{"formula": "O vacancy near the interface of ZrO2/SiO2 on Si(001)", "case": "1.8 Å into the amorphous ZrO2 from interface 3, the second interface of SiO2 with ZrO2, at a site bonded to 3 Zr", "xc": "TASK", "remark": "one site in one model; shallow levels aren't counted; a lower structure may be missing", "stable charge with the Fermi level at the VBM of Si [e]": 2, "stable charge with the Fermi level at the CBM of Si [e]": 1}
{"formula": "aqueous cleavage of the Si-Si bond of Si(OH)F-Si on an edge of a ten-atom cage cut from silicon and capped with H, as on a (100) face (a cluster model of silicon) by acid hydrolysis with H3O⁺", "case": "3 further explicit waters, etchant at 1 mol/L, associative path", "xc": "ωB97M-V/C-PCM//B3LYP-D4", "remark": "this method missed its lab check; probably too high, as the hydronium must stay beside the bond", "Gibbs energy barrier at 25 °C (largest rise from the reactants or any minimum reached first) [kJ/mol]": 143.2, "log10 of the Eyring rate per bond in s⁻¹ (25 °C, 1 mol/L of etchant)": -12.3}
{"formula": "hydroxylated α-Al2O3(0001) with 15.3 bridging OH/nm²", "case": "reaction O-WCl4* + H2O → O-WCl3(OH)* + HCl (co-reactant's ligand exchange; following O-H* + WCl5 → O-WCl4* + HCl; the grafted W is bonded to one O of the surface), 1.37 nm² cell", "xc": "r2SCAN+rVV10", "remark": "this method missed its lab check on barriers", "activation barrier (from the adsorbed state) [eV]": 0.87, "transition-state energy (relative to the separated reactants) [eV]": 0.15, "reverse barrier (from the adsorbed products) [eV]": 0.49, "overall barrier (largest rise from any state to a later one, desorption included) [eV]": 0.93}
{"formula": "gaseous InMe(OiPr)", "case": "name: isopropoxo(methyl)indium", "xc": "binary-encounter-Bethe (BEB) theory on G0W0 levels//ωB97X-D3(BJ)", "remark": "not checked against measurements", "electron-impact ionization rate coefficient (Maxwellian electrons, kT = 2 eV) [m³/s]": 7.1e-16, "electron-impact ionization rate coefficient (Maxwellian electrons, kT = 3 eV) [m³/s]": 4.7e-15, "electron-impact ionization rate coefficient (Maxwellian electrons, kT = 5 eV) [m³/s]": 2.7e-14, "electron-impact ionization rate coefficient (Maxwellian electrons, kT = 10 eV) [m³/s]": 1.3e-13}
{"formula": "amorphous GaZnO_x (Ga/Zn = 5/1)", "case": "102 O atoms, defect-free, quenched sample 8", "xc": "r2SCAN", "remark": "not checked against measurements; a learned potential made the glass", "standard deviation over atoms of the initial-state O 1s shift [eV]": 0.33, "lowest initial-state O 1s binding-energy shift (relative to their mean) [eV]": -0.73, "highest initial-state O 1s binding-energy shift (relative to their mean) [eV]": 0.90}
{"formula": "diamond cubic Si", "sg": "Fd-3m", "case": "Bi on Si's site next to C on Si's site, charge 0, spin 1/2, about C3v symmetry, nucleus: Si with 4 Si at 2.35 to 2.36 Å, 9.35 Å from the atom with the most spin, mean of 3 alike", "xc": "PBEsol on HSE06 geometries", "remark": "rough, as it's sensitive to the k-mesh; the isotropic part lacks core polarization", "isotropic ²⁹Si hyperfine coupling a [MHz]": -12.5, "axial ²⁹Si hyperfine coupling b (A∥ = a + 2b) [MHz]": -0.11}
{"formula": "elementary step O3* → O2* + O* on O-covered Ru(10-15) with 8.9 preadsorbed O atoms per nm²", "case": "1.35 nm² cell", "xc": "r2SCAN+rVV10//rev-vdW-DF2", "remark": "the same calculation in rev-vdW-DF2 missed its lab check on clean surfaces' barriers; an adsorbed state may be short-lived; it may split as it lands; the layer rearranges into a higher form than its reference, and a lower one may exist; the search may have missed a lower arrangement of the layer; the barrier may be far too high, as the top wasn't joined to the reactant; no saddle, as the path falls straight to the products", "energy of the proposed path's top above the adsorbed reactant [eV]": 0.41}
{"formula": "layer of adsorbed CH3O on the Al/Cu-terminated (001) facet of η2-CuAl (lattice axes ordered b < c < a)", "case": "1.23 nm² cell", "xc": "rev-vdW-DF2", "work function (0.8 per nm²) [eV]": 3.81, "mean Bader charge per adsorbate (0.8 per nm²) [e]": -0.93}
{"formula": "IrCl(CO)3 adsorbed on Si-terminated IrSi(011) (axes b < a < c) with 7.6 Cl per nm² adsorbed beforehand", "case": "1.57 nm² cell", "xc": "optB88-vdW//rev-vdW-DF2", "remark": "the same calculation in rev-vdW-DF2 missed its lab check on clean surfaces; a bond is so stretched that an adsorbate may be little more than its pieces; the layer rearranges into a higher form than its reference, and a lower one may exist; an adsorbed state may be short-lived; it may split as it lands", "adsorption energy (negative if bound) [eV]": -0.61, "change in adsorption energy from the clean surface (positive if weaker) [eV]": 2.27}
{"formula": "SiHF2* → SiHF* + F* step on ZrSi2(021) with Si termination and axes c < a < b", "xc": "harmonic transition-state theory on r2SCAN+rVV10//rev-vdW-DF2", "remark": "the same calculation in rev-vdW-DF2 missed its lab check on barriers", "log10 of the forward rate constant in s⁻¹ (200 °C)": 1.1, "log10 of the forward rate constant in s⁻¹ (300 °C)": 3.1, "log10 of the forward rate constant in s⁻¹ (400 °C)": 4.5, "log10 of the backward rate constant in s⁻¹ (300 °C, per site at unit coverages)": 2.3}
{"formula": "H interstitial in an amorphous In-Zn mixed oxide (In:Zn = 5:1 by moles of metal)", "case": "174-atom sample no. 4", "xc": "r2SCAN + transition-state theory", "remark": "a learned potential made the glass; not checked against measurements", "ratio of the proton's diffusivity to the deuteron's (at 100 °C)": 2.8}
{"formula": "adsorbate-free Ge(100) with buckled Ge-Ge dimers in a p(2×2) arrangement", "case": "Ti atom (bonded to 4 Cl, and to Ge of the surface) of intact adsorbed TiCl4, coverage 0.78 per nm²", "xc": "HSE06 ΔSCF on r2SCAN+rVV10 geometries", "remark": "its lab check passed, but had no case like this; its calibration, in a metal, may not carry over; less sure, as electrons probably drifted into a level that the hole pulls down; less sure for a transition metal in a compound", "core-level Ti 2p3/2 binding energy (from the vacuum level of the adsorbate-free surface, calibrated to one measured line) [eV]": 460.75}
{"formula": "SiCl2F on the Si/Ti-terminated (0001) surface of Ti5Si3", "xc": "rev-vdW-DF2", "remark": "the program warned about an electronic state", "net Bader charge on the adsorbate [e]": -0.89, "work function change on adsorption (one adsorbate per 1.44 nm²) [eV]": 0.15, "highest harmonic wavenumber of the adsorbate [cm-1]": 758}
{"formula": "amorphous In-Ga-Zn oxide (In:Ga:Zn = 3:2:1)", "case": "O atom (bonded to 1 In and 2 Ga; to 2 In and 2 Ga without the defect; 3.22 Å from the defect) at interstitial H (charge -1; as a hydroxyl; nearest metals Ga at 2.4 Å, In at 2.8 Å, In at 3.0 Å, In at 3.2 Å and Ga at 3.2 Å)", "xc": "LAK on r2SCAN geometries", "remark": "such values missed their lab check; a learned potential made the glass; it may ionize in a larger cell; metals trap two of the electrons, and in HSE06 such forms are almost never as stable as charge +1; includes a lasting rearrangement of the glass", "quadrupole coupling C_Q of ¹⁷O [MHz]": 4.50}
{"formula": "amorphous In-Zn oxide (In:Zn = 1:3)", "case": "O atom (bonded to 1 In and 3 Zn at 1.91 to 2.32 Å), defect-free, quenched sample 7", "xc": "HSE06 on r2SCAN geometries", "remark": "such values missed their lab check; a learned potential made the glass", "quadrupole coupling C_Q of ¹⁷O [MHz]": -3.70}
{"formula": "monoclinic HfO2", "case": "scandium–silicon defect pair (Sc_{Hf}–Si_{Hf}), charge -2, spin 1/2, about C1 symmetry, nucleus: Hf with 7 O at 2.03 to 2.25 Å, 3.44 Å from the atom with the most spin", "xc": "PBEsol on HSE06 geometries", "remark": "the isotropic part lacks core polarization", "isotropic ¹⁷⁷Hf hyperfine coupling a [MHz]": 14.5, "axial ¹⁷⁷Hf hyperfine coupling b (A∥ = a + 2b) [MHz]": 1.02}
{"formula": "GaAl3P4", "sg": "P-43m", "case": "nickel substitutional on gallium, an ordered alloy", "xc": "r2SCAN", "Bader charge of the Ni atom (defect charge 0) [e]": 0.48, "Bader charge of the Ni atom (defect charge -1) [e]": 0.47, "Bader charge of the Ni atom (defect charge -2) [e]": 0.28}
{"formula": "gas-phase reaction [AlH2Me]2 → 2 AlH2Me", "xc": "a collision-limit estimate on r2SCAN-D4//PBE0-D3(BJ)", "remark": "not checked against measurements", "log10 of an upper bound on the high-pressure rate constant in s⁻¹ (200 °C)": 1.5, "log10 of an upper bound on the high-pressure rate constant in s⁻¹ (300 °C)": 4.5, "log10 of an upper bound on the high-pressure rate constant in s⁻¹ (400 °C)": 6.6}
{"formula": "zinc-blende GaSb", "case": "chromium substitutional on gallium, net spin 3 μB at charge 0 and 4 μB at charge -1", "xc": "HISS", "remark": "may be a broken-symmetry spin state; such values missed their lab check", "effective phonon energy (charge 0, along the 0/-1 configuration coordinate) [meV]": 8, "relaxation energy (charge -1, from the geometry of charge 0) [eV]": 0.10, "Huang Rhys factor (charge -1, from the geometry of charge 0)": 11, "effective phonon energy (charge -1, along the 0/-1 configuration coordinate) [meV]": 8, "emission width at 0 K (electron capture at charge 0) [eV]": 0.07}
{"formula": "4H-SiC", "case": "complex of a vanadium substitutional on silicon and the silicon vacancy, on the hexagonal site of Si and the quasi-cubic site of Si, net spin 2 μB at charge -1 and 1 μB at charge -2", "xc": "DD-r2SCAN", "remark": "the spin is unsure; a lower electronic state was found; such values missed their lab check", "emission width at 0 K (electron capture at charge -1) [eV]": 0.39, "emission width at 0 K (hole capture at charge -2) [eV]": 0.35}
{"formula": "HfO2/SiO2/Si(001)", "case": "O vacancy (charge 0; 0.1 Å into the amorphous HfO2 from the SiO2/HfO2 interface nearest the channel's upper face; nearest its centre are Si at 1.3 Å, O at 1.7 Å and Hf at 2.1 Å) in a stack", "xc": "PBEsol on HSE06 geometries", "remark": "atoms' shifts narrowly missed their lab check; one small model of the interface; includes a wider rearrangement of the stack; atoms move off their sites", "initial-state Si 2p binding-energy shift caused by the defect (one atom 1.3 Å from the defect's centre) [eV]": -0.31, "initial-state O 1s binding-energy shift caused by the defect (one atom 1.7 Å from the defect's centre) [eV]": 0.82, "initial-state Hf 4f binding-energy shift caused by the defect (one atom 2.1 Å from the defect's centre) [eV]": -0.19, "initial-state O 1s binding-energy shift caused by the defect (one atom 2.4 Å from the defect's centre) [eV]": 0.13, "initial-state Hf 4f binding-energy shift caused by the defect (one atom 2.5 Å from the defect's centre) [eV]": 0.37, "initial-state O 1s binding-energy shift caused by the defect (one atom 2.6 Å from the defect's centre) [eV]": -0.36}
{"formula": "zinc-blende AlAs", "case": "chromium substitutional on aluminum, net spin 3 μB at charge 0 and 4 μB at charge -1", "xc": "HISS", "mass-weighted displacement ΔQ between the charge states (0/-1) [amu^½ Å]": 2.29, "largest displacement of an atom between the charge states (0/-1) [Å]": 0.12}
{"formula": "HfB2", "sg": "P6/mmm", "xc": "r2SCAN", "bulk modulus (uniform strain with no internal relaxation) [GPa]": 262}
{"formula": "OH⁻ attack on the Si–N bond of Si(SiH3)3–NHSiH3 (SiRN cluster model) in water", "case": "3 further explicit waters, etchant at 1 mol/L, associative path", "xc": "r2SCAN-D4/SMD//B3LYP-D4", "remark": "this method missed its lab check; ωB97M-V's Si-N barriers are far below those from measured etch rates", "Gibbs energy barrier at 25 °C (largest rise from the reactants or any minimum reached first) [kJ/mol]": 57.0, "log10 of the Eyring rate per bond in s⁻¹ (25 °C, 1 mol/L of etchant)": 2.8}
{"formula": "fluorinated w-ZnO(10-10) bearing 11.9 F per nm²", "case": "etch step *ZnF2 + HCl(g) → *ZnF2-Cl + H (on 1 O), where Cl is shared with Zn (HCl splitting its H-Cl bond), 1.34 nm² cell", "xc": "r2SCAN+rVV10", "remark": "the surface is metastable, as it has a lower form; charges from the smooth valence density", "total Bader charge of the atoms that came from the gas (with the products adsorbed) [e]": 0.03}
{"formula": "HfZrO4", "sg": "Pc", "case": "tungsten–vacancy defect pair (W_{Hf}–V_{O}), polar orthorhombic phase, Hf and Zr in alternate (001) planes, charge +3, spin 1/2, on the O site with 2 Hf and 2 Zr at a mean 2.19 Å, about C1 symmetry, nucleus: O with 1 W at 2.07 Å, 1 Hf at 2.23 Å and 2 Zr at 2.26 to 2.52 Å, 2.07 Å from the atom with the most spin", "xc": "PBEsol on HSE06 geometries", "isotropic ¹⁷O hyperfine coupling a [MHz]": -1.75, "axial ¹⁷O hyperfine coupling b (A∥ = a + 2b) [MHz]": -7.12, "quadrupole coupling eQVzz/h of ¹⁷O [MHz]": 1.15, "net spin on the atom (in its Voronoi cell) [electrons]": 0.065}
{"formula": "C_O + H near the interface of amorphous SiO2 on amorphous InGaZnO4", "case": "1.7 Å into the amorphous InGaZnO4 from interface 1", "xc": "HSE06", "remark": "one site in one model; includes a wider rearrangement of the stack; not checked against measurements", "binding energy (positive if bound) relative to a free H atom (charge +2 before and after) [eV]": 1.88, "binding energy (positive if bound) relative to a free H atom (charge +1 before and after) [eV]": 2.87}
{"formula": "N on O's site near the interface of SiO2 on Si(001)", "case": "0.3 Å into the Si from interface 2, at a site bonded to 2 Si", "xc": "HISS", "remark": "one site in one model; includes a wider rearrangement of the stack; its depth differs with its charge; the same calculation in HSE06 missed its lab check", "effective correlation energy U (charge 0) [eV]": 0.12}
{"formula": "second transition state in the aqueous oxidation of the Ge-Ge bond of GeH(GeH3)(OH)-GeH3 (a cluster model of germanium) by H2SO5", "case": "3 further explicit waters, etchant at 1 mol/L, its parts already together, multistep oxidation; at this point: H transfer", "xc": "B3LYP-D4/C-PCM", "Ge-Ge distance (bond to the leaving group) [Å]": 2.442, "magnitude of the imaginary frequency [cm-1]": 324}
{"formula": "dissociation of SiH3Cl* into SiH2Cl* and H* on the Si-terminated TaSi2(10-12) surface precovered with 11.8 Si atoms/nm²", "case": "1.53 nm² cell", "xc": "r2SCAN+rVV10//rev-vdW-DF2", "remark": "the same calculation in rev-vdW-DF2 missed its lab check on clean surfaces' barriers; it binds differently on the clean surface", "energy of the transition state less that on the clean surface, both relative to the gas [eV]": 1.05}
{"formula": "solid Hf(C11H19O4)2(NMe2)2 (C11H19O4 has SMILES CC(C)(C)OC(=O)C=C([O-])OC(C)(C)C)", "case": "molecular crystal, space group P-1, 4 formula units per primitive cell, hypothetical packing copied from the Ti analogue", "xc": "rev-vdW-DF2", "mean Hf-O bond length [Å]": 2.144, "mean Hf-N bond length [Å]": 2.062, "shortest intermolecular O-H contact [Å]": 2.39, "shortest intermolecular H-H contact [Å]": 2.20, "shortest intermolecular C-H contact [Å]": 2.82}
{"formula": "BN", "sg": "F-43m", "case": "boron self-interstitial, net spin 0 μB at charge +1 and 1 μB at charge 0, in a metastable form at charge +1", "xc": "HSE06", "remark": "one vibration describes it poorly; such values missed their lab check", "Huang Rhys factor (charge +1, from the geometry of charge 0)": 9.9, "effective phonon energy (charge +1, along the +1/0 configuration coordinate) [meV]": 96, "Huang Rhys factor (charge 0, from the geometry of charge +1)": 23, "effective phonon energy (charge 0, along the +1/0 configuration coordinate) [meV]": 102}